crystal	space group	theory	magnetic moment [μB per atom]
Cr2O6V	P42/mnm, #136	r²SCAN	0.56
BeCaP	P63/mmc, #194	r²SCAN	0.00
N2Sc3Si	P63/mmc, #194	r²SCAN	0.00
Mg4O5V	R-3m, #166	r²SCAN+U	0.00
CoC6H2O4N2·4H2O	C2/c, #15	r²SCAN+rVV10	0.00
Li3LaS3	R-3	r²SCAN	0.00
AuO2Sc	P63/mmc, #194	r²SCAN	0.00
GaGe5Mn6Zr	P-6m2, #187	r²SCAN	0.00
BeCdN4Si2	I-4, #82	r²SCAN	0.00
AsCdInS	R3m, #160	r²SCAN	0.00
AlGa2N3	Cmc21, #36	r²SCAN	0.00
Cu6MoO8	R-3, #148	r²SCAN+U+rVV10	0.00